Computed values

formula; symmetry; case; experiment; method; formation energy [eV per atom]
rhombohedral ZrHfN2; R-3m; -; -; DFT (LDA); -2.1
hexagonal Zn12Pd19Sr16B; P-6m2; non-spin-polarized; -; DFT (r2SCAN); -0.6
tetragonal Pt6ZrMg; P4/mmm; -; -; DFT (r2SCAN); -0.9
triclinic Cr7YNd8O24; P-1; -; -; r2SCAN+U; -3.2
triclinic Fe2P2O7; P-1; -; -; hybrid DFT (HSE06); -2.2
tetragonal BiIn2La; P4/mmm; -; -; r2SCAN+rVV10; -0.6
orthorhombic SnSc32Sr15O64; Fmm2; -; -; DFT (r2SCAN); -3.6
orthorhombic HgCu2GeSeS3; Pmn2_1; -; -; DFT (r2SCAN); -0.4
tetragonal AuCd24Hg7Te32; P-42m; -; -; r2SCAN+rVV10; -0.4
hexagonal K2S; P6_3/mmc; -; K2S (Fm-3m): formation enthalpy = -376.56 kJ/mol (single crystal, 298 K); r2SCAN+rVV10; -1.2
hexagonal BiAgCa; P6_3/mmc; -; -; DFT (r2SCAN); -0.6
MoIr5; Cmmm; -; -; DFT (r2SCAN); -0.2
Na2PtS2; Cmc21; -; -; optB86b-vdW; -0.9
orthorhombic BiRhSm; Pnma; -; -; r2SCAN+rVV10; -0.9
orthorhombic BiAsS3; Pnma; -; -; r2SCAN+D4; -0.3
trigonal TiPdTe2; P-3m1; -; -; r2SCAN+rVV10; -0.6